Simulation summary

| crystal | symmetry | functional | ⟨ε∞⟩ | static refractive index n(0) averaged over directions |
|---|---|---|---|---|
| LaYO3 (lanthanum yttrium oxide) | C2/m | DFT (PBEsol) | 4.703 | 2.169 |